Simulation summary

DFT-HSE06 run on Rb₂SiSb₂ (Ibam, No. 72), +0.5% biaxial strain in the (010) plane finished: computed lowest direct band-gap energy E_dir = 1.435 eV, total energy per atom referenced to zero strain = 0.274 meV per atom, mean in-plane stress σ_∥ (positive = tensile) = 0.220 GPa